First-principles data

Formula; Space group; System; Functional; Remark; Result
Ge(100)-(2×1), with one OH and one H on each dimer, and every OH on the same side of the row; -; "Cl atom (bonded to Hf; one of 4 alike) of intact adsorbed HfCl4, coverage 0.78 per nm²"; r2SCAN on r2SCAN+rVV10 geometries; at best metastable, as a reacted form is lower; "initial-state Bader charge of Cl (no core hole) -0.65 e; Bader charge on Cl in the core-hole state, including the charge of the hole 0.07 e; adsorbate Bader electron gain in the core-hole state (overstates charge transfer) 0.13; range of initial-state Cl 2p3/2 core-level shifts among like atoms (max − min) 0.32 eV"
bare 2×2 adatom–rest-atom reconstructed (111) face of Si; -; "Cl atom (in Cl3Si; bonded to Si; one of 3 alike) of reacted SiCl4 (split into Cl3Si (on Si) and Cl (on Si)), θ = 0.65 nm⁻²"; r2SCAN on r2SCAN+rVV10 geometries; "the real surface's full reconstruction is left out; other products may be lower"; "initial-state Bader charge of Cl (no core hole) -0.74 e; Bader charge on Cl in the core-hole state, including the charge of the hole -0.01 e; adsorbate Bader electron gain in the core-hole state (overstates charge transfer) 0.33"
VN; P-6m2; Cl migration by the interstitial mechanism, at rest Cl takes a site of N and pushes that atom out, at the highest saddle for diffusion in three dimensions, Cl next to 3 N and 4 V; r2SCAN; -; "Cl Bader charge -0.48 e; QTAIM atomic basin volume of Cl 10.3 Å^3"
adsorbate-free Rh (111) facet; -; "Cl atom (bonded to W, and to 2 Rh of the surface; one of 2 alike) of intact adsorbed WCl6, θ = 1.01 nm⁻²"; r2SCAN on r2SCAN+rVV10 geometries; at best metastable, as a reacted form is lower; "initial-state Bader charge of Cl (no core hole) -0.42 e; Bader charge on Cl in the core-hole state, including the charge of the hole -0.04 e; adsorbate Bader electron gain in the core-hole state (overstates charge transfer) 0.75"
bare bixbyite In2O3(111); -; Cl atom (bonded to 2 In of the surface) of reacted HCl (split into Cl (on In) and H (on O)), coverage 0.56 per nm²; r2SCAN on r2SCAN+rVV10 geometries; other products may be lower; "initial-state Bader charge of Cl (no core hole) -0.68 e; Bader charge on Cl in the core-hole state, including the charge of the hole 0.02 e; adsorbate Bader electron gain in the core-hole state (overstates charge transfer) 0.29"
adsorbate-free W (110) facet; -; Cl atom (bonded to Al) of intact adsorbed AlCl3, θ = 0.88 nm⁻²; r2SCAN on r2SCAN+rVV10 geometries; "at best metastable, as a reacted form is lower; a charge-transfer final state, so the main line may lie higher"; "Bader charge on Cl in the core-hole state, including the charge of the hole -0.04 e; adsorbate Bader electron gain in the core-hole state (overstates charge transfer) 0.73"
bare monoclinic-phase HfO2 (001) substrate; -; Cl atom (bonded to Hf, and to 2 Hf of the surface) of intact adsorbed HfCl4, θ = 0.95 nm⁻²; r2SCAN on r2SCAN+rVV10 geometries; "the surface is metastable, as it has a lower form; partly dissociated, with a bond stretched by over 18%; a bond of the surface opens"; "initial-state Bader charge of Cl (no core hole) -0.70 e; Bader charge on Cl in the core-hole state, including the charge of the hole 0.00 e; adsorbate Bader electron gain in the core-hole state (overstates charge transfer) 0.20"
OH-terminated amorphous InGaZnO4 (6.9 OH nm⁻²); -; "Cl atom (in Cl2HOSi; bonded to Si; one of 2 alike) of the adsorbed product of the step O-SiCl3* + H2O → O-SiCl2(OH)* + HCl (earlier: SiCl4 binds at O-H and loses Cl as HCl), θ = 0.86 nm⁻²"; r2SCAN on r2SCAN+rVV10 geometries; "one small patch, and a learned potential made the glass; the surface is metastable, as it has a lower form; the product may have lower forms"; "initial-state Bader charge of Cl (no core hole) -0.76 e; Bader charge on Cl in the core-hole state, including the charge of the hole 0.04 e; adsorbate Bader electron gain in the core-hole state (overstates charge transfer) 0.13"